crystal  symmetry  system  theory  result  expt.
ilmenite-type ZnTiO3  R-3  -  an optimally tuned hybrid with spin-orbit coupling  calculated band gap 5.17 eV  band gap 3.1 eV
Mg11Zn24SnO36  Fmm2  -  r2SCANh  calculated band gap 1.45 eV  -
Na2ZnNb(PO4)3  Cc  -  HSE06 hybrid DFT  enthalpy of formation -2.33 eV/atom  -
orthorhombic Ge1 Ni1 Pd1 Pt1  Fmmm, #69  -  r2SCAN meta-GGA  mass density 13.08 g/cm³; energy above the lowest-energy combination of other phases 57 meV atom⁻¹; cohesive energy per atom 4.91 eV/atom; density of states at the Fermi level 0.23 per eV per atom  -
monoclinic Bi4 Pb7 Se13  C2/m, #12  -  r2SCAN meta-GGA  bulk modulus 37 GPa  -
triclinic Ca5 Ge3 O11(01-1) surface  P-1, #2  -  r2SCAN meta-GGA  surface formation energy 0.80 J/m2  -
rhombohedral Bi2 Sn1 Te4  R-3m, #166  -  vdW-DF-cx  cell volume per atom 33.2 Å3/atom  -
orthorhombic Au2 Pd3 Tb1  Cmmm, #65  -  r2SCAN meta-GGA  shear elastic modulus 50 GPa; Young modulus 134 GPa  -
SrMg7Zn4O12  P3m1  (11-20) surface  r2SCAN meta-GGA  surface formation energy 1.66 J/m2  -
tetragonal Hg1 Mg1 Se4 Zn2  I-4, #82  -  r2SCAN+rVV10  cell volume per atom 24.8 Å3/atom  -
ScMoN  P4/nmm  -  r2SCAN meta-GGA  enthalpy of formation -1.30 eV/atom  -
orthorhombic Ga1 Hf3 N1(130) surface  Cmcm, #63  -  the study of adsorption in HSE06 (starting from r2SCAN's structures)  HSE06 adsorption energy of H -1.408 eV  -